Calculated properties

Crystal	Space group	Case	Theory	Remark	Calculated gap between the highest occupied and lowest unoccupied levels [eV]
Ga4AlSb5	Cm	neutral Sb vacancy (site 5 of 5), 30-atom cell	r²SCAN	doubtful: the moment doesn't fit the electron count, so bands are partly filled on this k-mesh	0.000
laitakarite (Bi$_{4}$Se$_{3}$)	R$\bar{3}$m	-	r²SCAN+D3(BJ)	-	0.154
rock-salt SnTe	Fm-3m	Pb substituting for Sn, 1 in 16	r²SCAN	-	0.143
SrHfSb2Te2	Pmm2	P substituting for Te (13-fold site), under -0.75% of biaxial strain in the (100) plane (on the ordered crystal's own axes), 1 in 8	GGA-PBE	-	0.000
Ga2CS	R3m	neutral Ga vacancy (3-fold site), 28-atom cell	DFT-LDA	-	0.000
HfS$_{8}$Ti$_{2}$Zr	P2/m	substitutional vanadium on the titanium site (site 1 of 2), 1/4 substitution	PBE+D3(BJ)	-	0.000
AlIn$_{4}$P$_{3}$Sb$_{2}$	Cm	$\mathrm{Sn_{Sb}}$ defect (next to 3 Al and 1 In), 1/6 substitution	GGA-PBE	-	0.000
MoS$_{2}$Te$_{2}$W	P3m1	$\mathrm{In_{W}}$ defect, 1/4 substitution	rVV10	-	0.000
AlGa$_{5}$N$_{3}$P$_{3}$	P3m1	$\mathrm{O_{N}}$ defect (next to 3 Al and 1 Ga), 1/9 substitution	r²SCAN	-	0.000
copper silver sulfide	Cmcm	$\mathrm{Zn_{Cu}}$ defect, 12.5% Zn substitution	PW91	-	0.000
C	-	N substituting for C in a sheet, under +1.5% of biaxial strain in its plane, 5.56% N	HSE	-	0.000
Al5P3Sb2	R3m	neutral Al-on-Sb antisite (site 2 of 2), 40-atom cell	GGA-PBE	-	0.000